Relaxed structures from a DFT study of N on C's site at the Si core of the 90° Shockley partial in SiC (F-43m)

They can include metastable forms and reference structures, such as a clean host or a free molecule. Learned potentials proposed many of the starting structures, and made any amorphous part.

The defect in the dipole's cell (C287NSi288, charge +2, net moment 1 μB), relaxed in r2SCAN:
576
Lattice="15.0888 -15.1411 0.0158 16.9147 15.1411 -0.0209 0 0 12.3218" pbc="T T T"
C 12.055 -10.413 0.009
Si 13.835 -9.776 0.008
C 8.442 -7.881 0.016
C 13.824 -7.882 0.006
Si 15.608 -7.253 0.005
C 15.645 -5.363 0.006
C 20.929 -5.382 0.006
Si 22.702 -4.785 0.023
Si 6.597 -4.707 0.009
Si 12.09 -4.716 0.003
Si 17.433 -4.734 0.003
C 22.754 -2.901 0.024
C 27.848 -2.916 0.007
C 12.188 -2.821 0.004
C 17.538 -2.846 0.001
Si 2.873 -2.205 0.016
Si 14.033 -2.198 0.005
C 2.644 -0.311 0.017
C 14.279 -0.314 0.009
Si 6.053 0.369 0.011
C 16.273 2.211 -0.001
C 27.27 2.159 0.004
Si 18.079 2.842 -0.005
Si 29.043 2.831 -0.008
Si 12.823 2.9 0
C 18.152 4.733 0.001
C 23.549 4.682 0.028
C 12.864 4.764 0.006
Si 25.351 5.328 0.004
Si 14.63 5.379 0.003
Si 19.949 5.352 0.004
C 9.339 7.241 -0.003
C 14.636 7.256 0.006
C 19.966 7.254 0.002
Si 11.105 7.854 0.019
Si 16.401 7.887 0
Si 21.754 7.881 0.006
C 11.083 9.715 0.047
C 16.365 9.776 -0.005
C 21.73 9.79 -0.004
Si 12.828 10.356 0.005
Si 18.127 10.406 -0.007
C 18.036 12.3 -0.017
Si 14.472 12.908 -0.019
Si 10.906 0.499 0.129
Si 23.544 2.754 0.065
Si 24.525 -2.323 0.17
C 25.059 -0.499 0.606
Si 8.793 0.514 1.153
C 26.594 -0.493 1.316
C 13.056 -12.934 1.545
Si 14.813 -12.292 1.549
C 14.74 -10.405 1.547
C 20.036 -10.376 1.528
Si 16.504 -9.768 1.546
C 11.13 -7.885 1.547
C 16.493 -7.885 1.544
C 21.778 -7.885 1.539
Si 12.93 -7.254 1.548
Si 18.262 -7.25 1.544
C 12.965 -5.351 1.548
C 18.293 -5.37 1.544
C 7.547 -5.295 1.545
Si 20.068 -4.753 1.546
Si 9.366 -4.665 1.51
Si 14.773 -4.73 1.547
C 20.15 -2.87 1.54
C 14.877 -2.837 1.549
C 9.398 -2.725 1.456
Si 11.332 -2.156 1.53
Si 16.697 -2.205 1.54
C 22.172 -0.382 1.489
C 16.931 -0.319 1.527
Si 18.761 0.311 1.498
Si 30.176 0.314 1.508
C 3.263 2.228 1.531
C 13.639 2.221 1.543
C 18.958 2.199 1.528
C 8.446 2.321 1.46
Si 20.795 2.803 1.533
Si 4.98 2.904 1.504
Si 15.424 2.851 1.541
Si 10.202 2.955 1.521
C 15.492 4.737 1.543
C 20.845 4.709 1.542
C 26.244 4.667 1.538
C 10.218 4.797 1.538
Si 6.699 5.405 1.508
Si 11.991 5.385 1.544
Si 17.274 5.367 1.541
C 17.29 7.259 1.541
C 22.666 7.252 1.548
Si 13.749 7.875 1.547
Si 19.069 7.886 1.54
C 13.716 9.751 1.548
C 19.04 9.785 1.535
Si 15.463 10.395 1.536
Si 20.817 10.419 1.537
C 15.375 12.282 1.523
Si 17.111 12.928 1.523
C 16.903 14.822 1.513
Si 11.13 -9.804 1.551
Si 23.548 -7.291 1.55
Si 7.543 -7.237 1.557
C 23.543 -5.446 1.559
Si 25.293 -4.836 1.625
C 3.823 -2.819 1.555
Si 21.926 -2.272 1.553
Si 26.967 -2.329 1.554
Si 5.601 -2.168 1.569
C 5.325 -0.273 1.579
C 11.721 -0.295 1.595
Si 13.489 0.334 1.564
Si 3.46 0.351 1.559
Si 26.269 2.726 1.551
Si 22.653 5.324 1.567
C 11.989 7.245 1.556
C 25.265 -2.994 1.715
C 24.385 2.107 1.656
Si 23.921 0.232 1.869
C 9.015 -0.266 2.909
Si 8.575 -2.12 3.029
C 29.286 -0.335 3.009
Si 21.341 0.268 3.018
Si 27.403 0.266 2.962
Si 7.592 2.953 3.009
C 7.581 4.797 3.045
C 15.719 -12.925 3.087
Si 17.461 -12.278 3.09
C 12.052 -10.421 3.088
C 17.398 -10.401 3.085
Si 13.833 -9.78 3.086
Si 19.15 -9.759 3.079
C 8.441 -7.883 3.095
C 13.824 -7.886 3.086
C 19.135 -7.892 3.081
Si 15.608 -7.255 3.085
Si 20.897 -7.272 3.08
Si 10.236 -7.233 3.084
C 15.646 -5.366 3.084
C 20.905 -5.418 3.085
C 10.254 -5.3 3.072
Si 22.671 -4.844 3.092
Si 6.648 -4.655 3.093
Si 12.081 -4.706 3.087
Si 17.433 -4.735 3.083
C 22.677 -3.019 3.089
C 27.852 -2.902 3.101
C 12.159 -2.805 3.097
C 17.535 -2.849 3.08
C 6.639 -2.68 3.088
Si 2.866 -2.206 3.09
Si 14.024 -2.193 3.091
Si 19.327 -2.224 3.077
C 2.636 -0.309 3.084
C 14.285 -0.309 3.11
C 19.545 -0.336 3.056
Si 0.822 0.327 3.07
Si 16.102 0.324 3.085
Si 10.854 0.368 3.099
C 11.005 2.245 3.062
C 16.28 2.211 3.078
C 21.658 2.156 3.096
C 27.246 2.165 3.063
C 5.837 2.332 3.059
Si 18.086 2.84 3.073
Si 29.032 2.82 3.059
Si 12.792 2.862 3.077
C 12.844 4.737 3.084
C 18.157 4.734 3.078
C 23.546 4.681 3.128
Si 25.351 5.325 3.086
Si 9.346 5.405 3.074
Si 14.62 5.365 3.082
Si 19.955 5.354 3.082
C 14.629 7.245 3.085
C 9.338 7.253 3.083
C 19.976 7.262 3.08
Si 11.109 7.85 3.102
Si 16.396 7.882 3.081
Si 21.769 7.896 3.085
C 11.092 9.7 3.129
C 16.361 9.771 3.076
C 21.761 9.825 3.075
Si 12.828 10.36 3.094
Si 18.123 10.403 3.074
C 18.03 12.296 3.064
Si 14.467 12.917 3.055
Si 5.961 0.502 3.159
Si 23.533 2.755 3.185
Si 24.358 -2.347 3.267
C 23.845 -0.513 3.732
Si 8.169 0.527 4.337
C 22.305 -0.502 4.404
C 26.738 -0.379 4.547
C 13.041 -12.937 4.621
Si 14.807 -12.297 4.625
C 14.736 -10.409 4.627
C 20.036 -10.37 4.626
Si 11.149 -9.781 4.629
Si 16.502 -9.77 4.626
C 11.139 -7.871 4.623
C 16.49 -7.887 4.625
C 21.78 -7.88 4.621
Si 18.26 -7.254 4.622
Si 23.549 -7.279 4.638
Si 7.542 -7.239 4.637
Si 12.935 -7.248 4.625
C 12.97 -5.351 4.622
C 18.288 -5.378 4.624
C 23.546 -5.428 4.645
C 7.547 -5.302 4.633
Si 20.062 -4.766 4.623
Si 9.363 -4.67 4.624
Si 14.776 -4.73 4.624
C 20.136 -2.894 4.621
C 3.815 -2.829 4.623
C 14.883 -2.841 4.624
C 9.394 -2.732 4.621
Si 21.908 -2.328 4.611
Si 26.962 -2.271 4.631
Si 5.586 -2.17 4.626
Si 16.699 -2.205 4.621
C 16.933 -0.319 4.62
Si 3.427 0.35 4.631
Si 13.437 0.344 4.646
Si 18.741 0.314 4.602
Si 30.154 0.311 4.569
C 3.263 2.231 4.615
C 13.63 2.223 4.621
C 18.946 2.204 4.617
C 8.435 2.324 4.561
Si 15.423 2.849 4.617
Si 20.775 2.817 4.621
Si 26.339 2.807 4.637
Si 4.984 2.912 4.625
Si 10.205 2.917 4.604
C 15.491 4.735 4.622
C 20.838 4.719 4.627
C 26.279 4.713 4.621
C 10.214 4.772 4.611
Si 22.646 5.336 4.649
Si 6.702 5.406 4.596
Si 11.987 5.376 4.628
Si 17.275 5.364 4.619
C 11.987 7.238 4.639
C 17.289 7.256 4.62
C 22.663 7.257 4.63
Si 13.749 7.869 4.627
Si 19.069 7.883 4.62
C 13.718 9.743 4.627
C 19.039 9.781 4.613
Si 15.463 10.396 4.615
Si 20.815 10.414 4.614
C 15.373 12.287 4.601
Si 17.111 12.93 4.601
C 16.898 14.824 4.581
Si 25.303 -4.824 4.684
C 25.28 -2.973 4.74
Si 11.293 -2.158 4.651
C 5.219 -0.287 4.665
C 11.554 -0.268 4.691
C 24.559 2.142 4.741
Si 24.99 0.259 4.953
C 7.818 -0.289 5.995
Si 21.513 0.259 6.048
Si 8.324 -2.152 6.105
C 19.632 -0.339 6.102
C 29.368 -0.338 6.125
Si 27.569 0.265 6.081
C 21.689 2.157 6.138
C 5.876 2.255 6.149
Si 7.586 2.949 6.117
C 7.579 4.794 6.131
C 18.037 12.3 6.144
Si 14.473 12.908 6.142
C 15.714 -12.926 6.166
Si 17.456 -12.278 6.169
C 12.055 -10.413 6.17
C 17.398 -10.397 6.166
Si 13.835 -9.776 6.169
Si 19.149 -9.741 6.161
C 8.442 -7.879 6.178
C 13.824 -7.882 6.167
C 19.14 -7.872 6.162
Si 15.608 -7.253 6.166
Si 20.908 -7.251 6.162
Si 10.24 -7.242 6.165
C 15.645 -5.363 6.166
C 20.929 -5.381 6.167
C 10.269 -5.326 6.152
Si 22.702 -4.784 6.183
Si 6.6 -4.704 6.173
Si 12.09 -4.717 6.162
Si 17.433 -4.734 6.164
C 22.755 -2.9 6.185
C 27.849 -2.915 6.168
C 6.527 -2.806 6.17
C 12.189 -2.822 6.161
C 17.538 -2.846 6.162
Si 2.878 -2.203 6.168
Si 14.033 -2.198 6.163
Si 19.338 -2.221 6.153
C 2.645 -0.309 6.181
C 14.284 -0.313 6.164
Si 0.817 0.327 6.155
Si 16.091 0.324 6.152
Si 6.057 0.371 6.198
C 16.274 2.211 6.159
C 27.271 2.159 6.165
C 11.067 2.348 6.156
Si 18.079 2.842 6.155
Si 23.544 2.755 6.226
Si 29.044 2.831 6.153
Si 12.827 2.903 6.163
C 18.152 4.733 6.162
C 23.549 4.682 6.189
C 12.866 4.766 6.167
Si 25.351 5.329 6.165
Si 9.347 5.396 6.151
Si 14.631 5.38 6.164
Si 19.949 5.352 6.165
C 9.341 7.244 6.159
C 14.637 7.257 6.167
C 19.966 7.253 6.163
Si 11.106 7.856 6.181
Si 16.401 7.888 6.16
Si 21.755 7.882 6.167
C 11.083 9.717 6.208
C 16.366 9.776 6.156
C 21.732 9.788 6.157
Si 12.829 10.357 6.166
Si 18.128 10.407 6.153
Si 24.525 -2.322 6.331
Si 10.92 0.507 6.296
C 25.059 -0.499 6.767
Si 8.813 0.515 7.346
C 26.594 -0.492 7.476
C 9.407 -2.731 7.616
C 22.172 -0.382 7.65
C 8.447 2.323 7.633
C 13.057 -12.934 7.705
Si 14.814 -12.292 7.708
C 14.741 -10.405 7.708
C 20.033 -10.369 7.692
Si 11.13 -9.804 7.712
Si 16.505 -9.768 7.706
C 11.13 -7.885 7.708
C 16.493 -7.885 7.706
C 21.777 -7.881 7.7
Si 12.93 -7.253 7.708
Si 23.548 -7.289 7.712
Si 7.544 -7.236 7.721
Si 18.262 -7.249 7.704
C 12.965 -5.351 7.708
C 18.293 -5.37 7.704
C 23.544 -5.444 7.72
C 7.549 -5.292 7.711
Si 20.068 -4.752 7.706
Si 9.369 -4.666 7.672
Si 14.773 -4.729 7.707
C 20.15 -2.869 7.701
C 3.827 -2.815 7.714
C 14.876 -2.836 7.709
Si 21.925 -2.272 7.714
Si 26.967 -2.328 7.715
Si 5.605 -2.154 7.725
Si 11.34 -2.154 7.689
Si 16.697 -2.204 7.7
C 16.931 -0.318 7.687
Si 13.499 0.332 7.72
Si 18.76 0.311 7.659
Si 30.179 0.315 7.669
Si 3.48 0.352 7.719
C 3.261 2.229 7.691
C 13.644 2.221 7.703
C 18.958 2.199 7.689
Si 26.269 2.727 7.712
Si 20.795 2.803 7.694
Si 4.976 2.91 7.677
Si 15.426 2.852 7.702
Si 10.204 2.956 7.69
C 15.494 4.737 7.704
C 20.846 4.71 7.704
C 26.244 4.667 7.699
C 10.219 4.798 7.701
Si 22.653 5.325 7.728
Si 6.697 5.41 7.67
Si 11.992 5.386 7.707
Si 17.275 5.368 7.702
C 11.99 7.246 7.718
C 17.291 7.26 7.702
C 22.667 7.253 7.71
Si 13.75 7.875 7.708
Si 19.07 7.888 7.701
C 13.716 9.752 7.709
C 19.042 9.787 7.696
Si 15.464 10.396 7.697
Si 20.819 10.423 7.694
C 15.377 12.283 7.684
Si 17.113 12.929 7.681
C 16.908 14.823 7.675
Si 25.293 -4.835 7.786
C 5.334 -0.262 7.794
C 11.744 -0.297 7.752
C 24.385 2.108 7.817
C 25.265 -2.993 7.876
Si 23.92 0.232 8.03
C 9.084 -0.271 9.063
Si 27.403 0.266 9.122
C 15.719 -12.925 9.249
Si 17.46 -12.28 9.246
C 12.052 -10.421 9.249
C 17.398 -10.403 9.247
Si 13.833 -9.78 9.247
Si 19.148 -9.754 9.24
C 13.824 -7.886 9.246
C 19.133 -7.888 9.243
Si 15.608 -7.255 9.245
Si 20.896 -7.27 9.241
Si 10.237 -7.233 9.245
C 15.645 -5.365 9.245
C 20.905 -5.416 9.246
C 10.256 -5.301 9.234
Si 12.082 -4.705 9.248
Si 17.433 -4.735 9.244
C 17.534 -2.848 9.242
Si 2.867 -2.203 9.24
Si 19.326 -2.224 9.238
Si 8.607 -2.102 9.187
C 19.544 -0.336 9.218
C 29.287 -0.335 9.169
Si 0.824 0.329 9.232
Si 16.103 0.325 9.246
Si 21.34 0.268 9.18
C 11.013 2.239 9.222
C 16.282 2.212 9.239
C 27.246 2.164 9.224
C 5.818 2.336 9.231
Si 18.087 2.841 9.234
Si 29.033 2.821 9.22
Si 12.793 2.859 9.238
Si 7.581 2.956 9.179
C 12.846 4.737 9.245
C 18.158 4.736 9.239
C 7.577 4.801 9.205
Si 25.352 5.325 9.247
Si 9.344 5.404 9.236
Si 14.62 5.365 9.243
Si 19.956 5.356 9.243
C 14.63 7.246 9.246
C 9.338 7.253 9.244
C 19.977 7.265 9.241
Si 16.397 7.883 9.241
Si 21.771 7.899 9.246
C 16.363 9.772 9.237
C 21.763 9.832 9.237
Si 18.125 10.405 9.233
C 18.032 12.298 9.224
Si 14.467 12.917 9.215
C 8.442 -7.883 9.257
Si 22.671 -4.843 9.253
Si 6.65 -4.65 9.258
C 22.677 -3.019 9.25
C 27.852 -2.902 9.262
C 12.162 -2.804 9.258
C 6.64 -2.645 9.259
Si 14.026 -2.192 9.252
C 2.651 -0.308 9.252
C 14.289 -0.308 9.273
Si 10.867 0.354 9.256
C 21.658 2.156 9.257
Si 23.533 2.755 9.346
C 23.546 4.681 9.289
Si 11.109 7.85 9.263
C 11.092 9.701 9.29
Si 12.828 10.36 9.255
Si 24.358 -2.347 9.428
Si 6.025 0.503 9.368
C 23.845 -0.513 9.893
Si 8.108 0.512 10.42
C 22.305 -0.502 10.565
C 26.738 -0.38 10.707
Si 30.152 0.312 10.729
C 8.435 2.316 10.71
C 16.898 14.824 10.741
C 13.041 -12.937 10.782
Si 14.806 -12.296 10.786
C 14.736 -10.408 10.788
C 20.031 -10.363 10.789
Si 11.149 -9.781 10.79
Si 16.501 -9.77 10.786
C 11.14 -7.871 10.784
C 16.49 -7.887 10.786
C 21.779 -7.879 10.782
Si 18.259 -7.253 10.784
Si 23.548 -7.279 10.799
Si 7.543 -7.239 10.798
Si 12.935 -7.248 10.786
C 12.97 -5.35 10.784
C 18.288 -5.377 10.785
C 23.546 -5.428 10.806
C 7.548 -5.299 10.795
Si 20.062 -4.766 10.784
Si 25.302 -4.824 10.845
Si 9.366 -4.668 10.785
Si 14.776 -4.73 10.786
C 20.136 -2.893 10.782
C 3.82 -2.807 10.783
C 14.882 -2.84 10.787
C 9.4 -2.732 10.783
Si 21.908 -2.328 10.773
Si 26.961 -2.271 10.792
Si 5.582 -2.183 10.787
Si 11.299 -2.156 10.813
Si 16.698 -2.205 10.783
N 5.157 -0.267 10.841
C 16.932 -0.319 10.784
Si 3.403 0.348 10.801
Si 13.437 0.343 10.809
Si 18.74 0.315 10.765
C 3.263 2.223 10.779
C 13.633 2.223 10.783
C 18.946 2.204 10.778
Si 15.424 2.849 10.779
Si 20.775 2.818 10.782
Si 26.34 2.806 10.797
Si 4.976 2.924 10.773
Si 10.197 2.906 10.758
C 15.492 4.736 10.783
C 20.839 4.72 10.788
C 26.28 4.712 10.782
C 10.213 4.766 10.771
Si 22.647 5.337 10.81
Si 6.699 5.408 10.755
Si 11.985 5.373 10.787
Si 17.276 5.366 10.78
C 11.987 7.236 10.799
C 17.291 7.259 10.781
C 22.664 7.259 10.791
Si 13.749 7.869 10.788
Si 19.071 7.886 10.781
C 13.718 9.743 10.788
C 19.042 9.789 10.774
Si 15.463 10.396 10.776
Si 20.819 10.418 10.774
C 15.374 12.287 10.762
Si 17.11 12.93 10.761
C 25.28 -2.973 10.9
C 11.568 -0.27 10.856
C 24.559 2.142 10.902
Si 24.99 0.259 11.114
C 7.795 -0.29 12.115
Si 21.513 0.259 12.209
Si 27.568 0.264 12.241
C 15.714 -12.926 12.328
Si 17.455 -12.279 12.332
C 17.398 -10.399 12.327
Si 19.147 -9.739 12.323
C 19.139 -7.872 12.325
Si 20.908 -7.252 12.324
Si 10.241 -7.242 12.326
C 10.269 -5.325 12.314
C 6.518 -2.794 12.323
Si 19.338 -2.221 12.314
Si 8.326 -2.147 12.256
C 19.632 -0.339 12.264
C 29.367 -0.339 12.285
Si 0.808 0.327 12.318
Si 16.089 0.324 12.316
C 5.868 2.237 12.287
C 21.689 2.157 12.299
C 11.064 2.342 12.315
Si 7.588 2.94 12.257
C 7.575 4.787 12.288
Si 9.345 5.391 12.308
